DFT results

Cs2TeS2 (Cmc2_1) was studied in HISS, where its volume equals 37.0 Å³/atom.